DFT-PBEsol gives a neutral Mg vacancy (next to 1 Cu, 2 Ir, 5 La and 4 Mg) in Mg4La2IrCu (Amm2) (24-atom cell, from the pure elements) a formation energy E_f of 1.79 eV.
DFT-PBEsol gives a neutral Sc monovacancy (VSc) (site 2 of 2) in Al2 Ga1 N6 Sc3 (P-3m1) (pure-element reservoirs, 48-atom supercell) (remark: doubtful) a formation energy E_f of 9.14 eV.
AM05 predicts that a neutral Mo monovacancy (VMo) (next to 1 Al, 10 Mo and 3 Ti) in Al1 Mo6 Ti1 (C2/m) (pure-element reservoirs, 24-atom supercell) (remark: doubtful: it includes the strain energy of another functional's geometry) has a formation energy E_f of 3.98 eV.
DFT-PBEsol gives a neutral Sr monovacancy (VSr) (next to 4 Ag and 3 Ga) in Ag1 Ga1 Sr2 (P2_1/m) (pure-element reservoirs, 32-atom supercell) a formation energy E_f of 1.98 eV.
r2SCAN+SOC gives neutral Rh on the Al site (RhAl) in Al3 Co1 Cu1 Hf3 Rh1 (P-6) (pure-element reservoirs, 27-atom supercell) (remark: doubtful: it includes the strain energy of another functional's geometry) a formation energy E_f of 0.15 eV.
DFT-PBEsol gives a neutral La vacancy in LaTa2Ru3 (P4/mmm) (24-atom cell, from the pure elements) a formation energy E_f of 2.30 eV.
DFT-r2SCAN gives a neutral Mg vacancy in Mg2Y2Cu (C2/c) (30-atom cell, from the pure elements) a formation energy E_f of 1.33 eV.
DFT (LDA) predicts that neutral Ca on the Y site (CaY) in Ca1 S1 Se1 Y1 (R3m) (pure-element reservoirs, 28-atom supercell) (remark: doubtful: it includes the strain energy of another functional's geometry) has a formation energy E_f of -0.32 eV.